crystal & symmetry & theory & ScAlO3–ScGaO3 mixing energy (R32 endmembers as reference) [meV per atom] \\
\hline
ordered ScAl0.75Ga0.25O3 & R3 & DFT (PBEsol) & -0.051 \\